{"formula": "vacant O site near the interface of amorphous Al2O3 on bixbyite-phase In2O3(001)", "case": "4.8 Å into the bixbyite In2O3 from interface 2, total charge 0, reaction: the O vacancy + H2 → 2 H on its cations", "xc": "RPBE + transition-state theory with a kT/h prefactor", "remark": "one path at one site in one model; not checked against measurements", "log10(kf/s⁻¹) with zero-point energy correction at 125 °C": 5.9, "log10(kf/s⁻¹) with zero-point energy correction at 400 °C": 9.0, "decadic logarithm of the ZPVE-corrected rate constant of the reverse reaction in s⁻¹ at 125 °C": -1.5, "decadic logarithm of the ZPVE-corrected rate constant of the reverse reaction in s⁻¹ at 400 °C": 4.6}
{"formula": "N dangling bond (backed by two Si) near the interface of nitrided SiO2 on Si0.75Ge0.25(110) strained to Si", "case": "0.3 Å into the amorphous SiO2 from interface 2, total charge +1, reaction: N-H → bare N + H in a nearby bond", "xc": "r²SCAN + transition-state theory with a kT/h prefactor", "remark": "one path at one site in one model; the bonds that change differ from those named; a carrier stays in the bands, so the reacting atoms have another charge; not checked against measurements", "log10(kf/s⁻¹) with zero-point energy correction at 125 °C": -23.5, "log10(kf/s⁻¹) with zero-point energy correction at 400 °C": -8.4}
{"formula": "regular Si-N bond near the interface of nitrided SiO2 on Si(001)", "case": "1.5 Å into the amorphous SiO2 from interface 1, total charge 0, reaction: Si-N + H2O → Si-OH + H-N", "xc": "HSE06 + transition-state theory with a kT/h prefactor", "remark": "one path at one site in one model; not checked against measurements", "log10(kf/s⁻¹) with zero-point energy correction at 125 °C": -1.9, "log10(kf/s⁻¹) with zero-point energy correction at 400 °C": 4.4, "decadic logarithm of the ZPVE-corrected rate constant of the reverse reaction in s⁻¹ at 125 °C": 0.7, "decadic logarithm of the ZPVE-corrected rate constant of the reverse reaction in s⁻¹ at 400 °C": 5.9}
{"formula": "O vacancy near the HfO2/SiO2/Si0.75Ge0.25(001) interface (Si0.75Ge0.25 strained to Si)", "case": "0.7 Å into the amorphous SiO2 from interface 1, the upper (001) face of Si0.75Ge0.25 against SiO2, total charge 0, reaction: Si-Si + H2 → Si-H + H-Si", "xc": "r²SCAN+rVV10 + transition-state theory with a kT/h prefactor", "remark": "one path at one site in one model; the reactants have a lower arrangement; not checked against measurements", "log10(kf/s⁻¹) with zero-point energy correction at 125 °C": -0.5, "log10(kf/s⁻¹) with zero-point energy correction at 400 °C": 5.2}
{"formula": "regular network Zn-O bond near the interface of a-InGaZnO4 with an a-SiO2 overlayer", "case": "0.6 Å into the amorphous SiO2 from interface 1, total charge 0, reaction: Zn-O + H2O → Zn-OH + H-O", "xc": "HISS + transition-state theory with a kT/h prefactor", "remark": "one path at one site in one model; the bonds that change differ from those named; not checked against measurements", "log10(kf/s⁻¹) with zero-point energy correction at 125 °C": -12.6, "log10(kf/s⁻¹) with zero-point energy correction at 400 °C": -1.9, "decadic logarithm of the ZPVE-corrected rate constant of the reverse reaction in s⁻¹ at 125 °C": 9.6, "decadic logarithm of the ZPVE-corrected rate constant of the reverse reaction in s⁻¹ at 400 °C": 11.2}
{"formula": "O vacancy near the SiO2/GaN interface, polar faces of GaN", "case": "0.7 Å into the amorphous SiO2 from interface 1, the Ga face, (0001), of GaN against SiO2, total charge +2, reaction: H in the O vacancy + H on a nearby anion → the vacancy + H2", "xc": "HSE06 + transition-state theory with a kT/h prefactor", "remark": "one path at one site in one model; the reactants have a lower arrangement; not checked against measurements", "log10(kf/s⁻¹) with zero-point energy correction at 125 °C": -6.4, "log10(kf/s⁻¹) with zero-point energy correction at 400 °C": 1.7}
{"formula": "trivalent Si center back-bonded to two N atoms and one O atom near the Si(001)/Si2N2O interface", "case": "3.5 Å into the amorphous Si2N2O from interface 1, total charge 0, reaction: Si• + HF → Si-F + H", "xc": "LC-ωPBE + transition-state theory with a kT/h prefactor", "remark": "one path at one site in one model; the released atom ends up bonded, not free; an end point may not be fully relaxed; not checked against measurements", "log10(kf/s⁻¹) with zero-point energy correction at 125 °C": 2.5, "log10(kf/s⁻¹) with zero-point energy correction at 400 °C": 7.0, "decadic logarithm of the ZPVE-corrected rate constant of the reverse reaction in s⁻¹ at 125 °C": -5.2, "decadic logarithm of the ZPVE-corrected rate constant of the reverse reaction in s⁻¹ at 400 °C": 2.4}
{"formula": "undercoordinated Ge site (one dangling bond, three bonds to Ge) near the interface of a nitrided GeO2 film with its Ge(001) substrate", "case": "0.9 Å into the Ge from interface 2, total charge 0, reaction: Ge• + H2 → Ge-H + H", "xc": "r²SCAN + transition-state theory with a kT/h prefactor", "remark": "one path at one site in one model; the released atom ends up bonded, not free; not checked against measurements", "log10(kf/s⁻¹) with zero-point energy correction at 125 °C": -5.8, "log10(kf/s⁻¹) with zero-point energy correction at 400 °C": 2.1, "decadic logarithm of the ZPVE-corrected rate constant of the reverse reaction in s⁻¹ at 125 °C": 5.5, "decadic logarithm of the ZPVE-corrected rate constant of the reverse reaction in s⁻¹ at 400 °C": 8.8}
{"formula": "normally bonded Si-Si pair near the interface between SiO2 and the (001) face of Si0.5Ge0.5 constrained to the Si in-plane lattice parameter", "case": "1.6 Å into the Si0.5Ge0.5 from interface 1, total charge 0, reaction: among the atoms of Si-Si + H2O, a step that breaks Si-Si and O-H and forms Si-O, Si-H and Si-O", "xc": "r²SCAN + transition-state theory with a kT/h prefactor", "remark": "one path at one site in one model; a more direct path may be much lower; not checked against measurements", "log10(kf/s⁻¹) with zero-point energy correction at 125 °C": -15.7, "log10(kf/s⁻¹) with zero-point energy correction at 400 °C": -3.8, "decadic logarithm of the ZPVE-corrected rate constant of the reverse reaction in s⁻¹ at 125 °C": -13.6, "decadic logarithm of the ZPVE-corrected rate constant of the reverse reaction in s⁻¹ at 400 °C": -2.6}
{"formula": "a Si dangling bond (backed by two Si and one O) near the interface of HfO2/nitrided SiO2 on Si(001)", "case": "0.4 Å into the Si from interface 1, the upper (001) face of Si against SiO2, total charge 0, reaction: Si• + H2 → Si-H + H", "xc": "HISS + transition-state theory with a kT/h prefactor", "remark": "one path at one site in one model; the released atom ends up bonded, not free; the same calculation in HSE06 missed its lab check", "log10(kf/s⁻¹) with zero-point energy correction at 125 °C": 3.7, "log10(kf/s⁻¹) with zero-point energy correction at 400 °C": 7.7}
{"formula": "N DB with two Si back bonds near the Si4O5N2/(001) Si interface", "case": "3.7 Å into the amorphous Si4O5N2 from interface 2, total charge 0, reaction: N-H + H′2 → N-H′ + HH′", "xc": "r²SCAN + transition-state theory with a kT/h prefactor", "remark": "one path at one site in one model; not checked against measurements", "log10(kf/s⁻¹) with zero-point energy correction at 125 °C": -28.1, "log10(kf/s⁻¹) with zero-point energy correction at 400 °C": -11.1, "decadic logarithm of the ZPVE-corrected rate constant of the reverse reaction in s⁻¹ at 125 °C": -25.9, "decadic logarithm of the ZPVE-corrected rate constant of the reverse reaction in s⁻¹ at 400 °C": -9.8}
{"formula": "a regular Si-O bond near the interface of amorphous HfO2 on amorphous SiO2", "case": "1.3 Å into the amorphous SiO2 from interface 1, total charge 0, reaction: Si-O + H2O → Si-OH + H-O", "xc": "HISS + transition-state theory with a kT/h prefactor", "remark": "one path at one site in one model; not checked against measurements", "log10(kf/s⁻¹) with zero-point energy correction at 125 °C": -36.5, "log10(kf/s⁻¹) with zero-point energy correction at 400 °C": -16.1, "decadic logarithm of the ZPVE-corrected rate constant of the reverse reaction in s⁻¹ at 125 °C": 0.2, "decadic logarithm of the ZPVE-corrected rate constant of the reverse reaction in s⁻¹ at 400 °C": 5.6}
{"formula": "vacant O site near the boundary between non-crystalline HfO2 and non-crystalline In3GaZn2O8", "case": "6.0 Å into the amorphous HfO2 from interface 2, total charge +2, reaction: H in the O vacancy + H on a nearby anion → the vacancy + H2", "xc": "HISS + transition-state theory with a kT/h prefactor", "remark": "one path at one site in one model; not checked against measurements", "log10(kf/s⁻¹) with zero-point energy correction at 125 °C": -11.6, "log10(kf/s⁻¹) with zero-point energy correction at 400 °C": -1.3, "decadic logarithm of the ZPVE-corrected rate constant of the reverse reaction in s⁻¹ at 125 °C": 6.5, "decadic logarithm of the ZPVE-corrected rate constant of the reverse reaction in s⁻¹ at 400 °C": 9.4}
{"formula": "vacant O site near the boundary between non-crystalline HfO2 and non-crystalline Al2O3", "case": "0.9 Å into the amorphous HfO2 from interface 1, total charge +1, reaction: H in the O vacancy → the vacancy + H on a nearby anion", "xc": "HSE06 + transition-state theory with a kT/h prefactor", "remark": "one path at one site in one model; an end point may not be fully relaxed; not checked against measurements", "log10(kf/s⁻¹) with zero-point energy correction at 125 °C": -19.3, "log10(kf/s⁻¹) with zero-point energy correction at 400 °C": -5.9, "decadic logarithm of the ZPVE-corrected rate constant of the reverse reaction in s⁻¹ at 125 °C": 7.6, "decadic logarithm of the ZPVE-corrected rate constant of the reverse reaction in s⁻¹ at 400 °C": 10.0}
{"formula": "an O vacancy near the interface of amorphous HfO2 on amorphous InGaZn4O7", "case": "0.9 Å into the amorphous InGaZn4O7 from interface 2, total charge 0, reaction: the O vacancy + H2 → 2 H on its cations", "xc": "r²SCAN+rVV10 + transition-state theory with a kT/h prefactor", "remark": "one path at one site in one model; more than one step, with one saddle converged; not checked against measurements", "log10(kf/s⁻¹) with zero-point energy correction at 125 °C": 9.6, "log10(kf/s⁻¹) with zero-point energy correction at 400 °C": 11.2, "decadic logarithm of the ZPVE-corrected rate constant of the reverse reaction in s⁻¹ at 125 °C": 4.6, "decadic logarithm of the ZPVE-corrected rate constant of the reverse reaction in s⁻¹ at 400 °C": 8.2}
{"formula": "a Ga dangling bond (backed by two As and one O) near the interface of Al2O3 on Ga-terminated GaAs(001)", "case": "0.8 Å into the GaAs from interface 1, the upper cation-terminated (001) face of GaAs against Al2O3, total charge 0, reaction: Ga-H → bare Ga + H in a nearby bond", "xc": "HSE06 + transition-state theory with a kT/h prefactor", "remark": "one path at one site in one model; the bonds that change differ from those named; a higher saddle may be missing; more than one step, with one saddle converged; not checked against measurements", "log10(kf/s⁻¹) with zero-point energy correction at 125 °C": -13.8, "log10(kf/s⁻¹) with zero-point energy correction at 400 °C": -2.7, "decadic logarithm of the ZPVE-corrected rate constant of the reverse reaction in s⁻¹ at 125 °C": 4.8, "decadic logarithm of the ZPVE-corrected rate constant of the reverse reaction in s⁻¹ at 400 °C": 8.3}
{"formula": "regular network Ga-O bond near the interface of a-InGaZnO4 with an a-Al2O3 overlayer", "case": "2.3 Å into the amorphous InGaZnO4 from interface 1, total charge 0, reaction: among the atoms of Ga-O + HF, a step that breaks Ga-O and O-H and forms O-H", "xc": "r²SCAN + transition-state theory with a kT/h prefactor", "remark": "one path at one site in one model; a more direct path may be much lower; not checked against measurements", "log10(kf/s⁻¹) with zero-point energy correction at 125 °C": 7.9, "log10(kf/s⁻¹) with zero-point energy correction at 400 °C": 10.2, "decadic logarithm of the ZPVE-corrected rate constant of the reverse reaction in s⁻¹ at 125 °C": 5.9, "decadic logarithm of the ZPVE-corrected rate constant of the reverse reaction in s⁻¹ at 400 °C": 9.0}
{"formula": "vacant O site near the boundary between non-crystalline Al2O3 and non-crystalline In3GaZn2O8", "case": "0.6 Å into the amorphous In3GaZn2O8 from interface 2, total charge +2, reaction: H in the O vacancy + H on a nearby anion → the vacancy + H2", "xc": "HISS + transition-state theory with a kT/h prefactor", "remark": "one path at one site in one model; the reactants have a lower arrangement; not checked against measurements", "log10(kf/s⁻¹) with zero-point energy correction at 125 °C": -2.3, "log10(kf/s⁻¹) with zero-point energy correction at 400 °C": 4.1}
{"formula": "N dangling bond (backed by two Si and one Al) near the interface of Si3N4 on the polar faces of Al0.25Ga0.75N", "case": "1.2 Å into the amorphous Si3N4 from interface 1, the metal face, (0001), of Al0.25Ga0.75N against Si3N4, total charge 0, reaction: N-H + H′2 → N-H′ + HH′", "xc": "r²SCAN+rVV10 + transition-state theory with a kT/h prefactor", "remark": "one path at one site in one model; an end point may not be fully relaxed; more than one step, with one saddle converged; not checked against measurements", "log10(kf/s⁻¹) with zero-point energy correction at 125 °C": -0.7, "log10(kf/s⁻¹) with zero-point energy correction at 400 °C": 5.1}
{"formula": "a Ge dangling bond (backed by two Ge and one O) near the interface of Al2O3 on Ge(001)", "case": "0.3 Å into the Ge from interface 2, the lower (001) face of Ge against Al2O3, total charge 0, reaction: Ge-H → bare Ge + H in a nearby bond", "xc": "r²SCAN + transition-state theory with a kT/h prefactor", "remark": "one path at one site in one model; not checked against measurements", "log10(kf/s⁻¹) with zero-point energy correction at 125 °C": -9.0, "log10(kf/s⁻¹) with zero-point energy correction at 400 °C": 0.2, "decadic logarithm of the ZPVE-corrected rate constant of the reverse reaction in s⁻¹ at 125 °C": 8.5, "decadic logarithm of the ZPVE-corrected rate constant of the reverse reaction in s⁻¹ at 400 °C": 10.6}
{"formula": "a Si dangling bond (backed by two C and one N) near the interface of nitrided SiO2 on 4H-SiC(11-20)", "case": "0.6 Å into the 4H-SiC from interface 2, total charge -1, reaction: Si-H + H in a bond of the channel → bare Si + H2", "xc": "HSE06 + transition-state theory with a kT/h prefactor", "remark": "one path at one site in one model; the bonds that change differ from those named; this method missed its lab check", "log10(kf/s⁻¹) with zero-point energy correction at 125 °C": -6.0, "log10(kf/s⁻¹) with zero-point energy correction at 400 °C": 2.0, "decadic logarithm of the ZPVE-corrected rate constant of the reverse reaction in s⁻¹ at 125 °C": 6.6, "decadic logarithm of the ZPVE-corrected rate constant of the reverse reaction in s⁻¹ at 400 °C": 9.4}
{"formula": "regular Hf-O bond near the interface of amorphous HfO2 on monolayer WS2", "case": "2.2 Å into the amorphous HfO2 from interface 1, total charge 0, reaction: Hf-O + H2 → Hf-H + H-O", "xc": "RPBE + transition-state theory with a kT/h prefactor", "remark": "one path at one site in one model; not checked against measurements", "log10(kf/s⁻¹) with zero-point energy correction at 125 °C": 7.1, "log10(kf/s⁻¹) with zero-point energy correction at 400 °C": 9.7}
{"formula": "unsaturated Ge bond with Ge_2Si back-bonds near the SiO2/Si0.25Ge0.75(001) interface, Si0.25Ge0.75 being strain-free", "case": "0.5 Å into the Si0.25Ge0.75 from interface 2, total charge +1, reaction: Ge-H + H in a bond of the channel → bare Ge + H2", "xc": "HISS + transition-state theory with a kT/h prefactor", "remark": "one path at one site in one model; the reactants have a lower arrangement; the same calculation in HSE06 missed its lab check", "log10(kf/s⁻¹) with zero-point energy correction at 125 °C": -0.1, "log10(kf/s⁻¹) with zero-point energy correction at 400 °C": 5.5}
{"formula": "an O vacancy near the interface of amorphous HfO2 on amorphous InGa3Zn2O8", "case": "2.5 Å into the amorphous InGa3Zn2O8 from interface 1, total charge 0, reaction: the O vacancy + H2 → 2 H on its cations", "xc": "r²SCAN+rVV10 + transition-state theory with a kT/h prefactor", "remark": "one path at one site in one model; not checked against measurements", "log10(kf/s⁻¹) with zero-point energy correction at 125 °C": -4.8, "log10(kf/s⁻¹) with zero-point energy correction at 400 °C": 2.7, "decadic logarithm of the ZPVE-corrected rate constant of the reverse reaction in s⁻¹ at 125 °C": -4.0, "decadic logarithm of the ZPVE-corrected rate constant of the reverse reaction in s⁻¹ at 400 °C": 3.1}